1. Ag2BaSe2 (space group I4/mmm, No. 139): HSE06 calculated energy gap 1.60 eV
2. PdGeI6 (space group R-3, No. 148): rev-vdW-DF2 density ρ 5.15 g/cc, formation energy ΔE_cp relative to the most competing phases 64 meV/atom
3. NaScSe2 (space group Pmmn): r2SCAN volume 23.0 Å^3/atom
4. SiP2H2 (space group Fdd2, No. 43): HSE06 calculated minimum direct energy gap 2.36 eV
5. Fe2GeS4 (space group I-42m): r2SCANh total magnetic moment per atom 0.00 Bohr magnetons per atom
6. Na3AgS2 (space group Ibam): r2SCAN+rVV10 density ρ 2.94 g/cc, formation energy ΔE_cp relative to the most competing phases -13 meV/atom, cohesion energy 3.13 eV atom⁻¹
7. Th3Ir2CuGa3 (space group P-62m, No. 189): r2SCAN volume 20.5 Å^3/atom
8. K3OCl (space group R-3c, No. 167): r2SCAN enthalpy of formation -1.57 eV atom⁻¹
9. YAgAl (space group Imm2, No. 44): r2SCAN density ρ 5.76 g/cc, formation energy ΔE_cp relative to the most competing phases -22 meV/atom, cohesion energy 4.00 eV atom⁻¹, DOS at E_F 0.46 per eV per atom
10. Sc2CBrCl (space group P3m1, No. 156): diffusion Monte Carlo on cohesion (with LDA's fixed nodes, against r2SCAN+rVV10) DMC correction to E_coh -0.20 eV atom⁻¹
11. Ta2V3B4P3 (space group P-6m2, No. 187): r2SCAN volume 11.2 Å^3/atom
12. Na3Tl5S8 (space group C2): r2SCAN volume 25.5 Å^3/atom
13. ReNClF4 (space group P-1): r2SCAN+rVV10 enthalpy of formation -1.71 eV atom⁻¹
14. CsCr3Bi5 (space group Amm2): r2SCAN volume 31.6 Å^3/atom
15. IrVO4 (space group Pmmm, No. 47): r2SCAN enthalpy of formation -1.77 eV atom⁻¹
16. Mn3Fe2Cl12 (space group R-3): r2SCAN+rVV10 total magnetic moment per atom 0.29 Bohr magnetons per atom
17. Sr3In2As4 (space group Pnnm, No. 58): HSE06 calculated energy gap 0.79 eV
18. KMgInSb2 (space group P2/m): HSEsol calculated minimum direct energy gap 0.78 eV, density ρ 4.34 g/cc, formation energy ΔE_cp relative to the most competing phases 9 meV/atom
19. L10 VIr (space group P4/mmm), (100) surface: r2SCAN γ_surf 2.92 J/m²
20. PbCdIn2Te4 (space group P4/mmm): r2SCAN+rVV10 enthalpy of formation -0.40 eV atom⁻¹
21. Th3OsAs2 (space group P4/nmm, No. 129): r2SCAN enthalpy of formation -1.13 eV atom⁻¹
22. BeBON (space group R3m, No. 160): r2SCAN volume 6.3 Å^3/atom
23. Ge(SeO3)2 (space group P21/c, No. 14): PBE volume 14.0 Å^3/atom
24. CaTiIrO6 (space group P21, No. 4): r2SCAN+rVV10 volume 11.9 Å^3/atom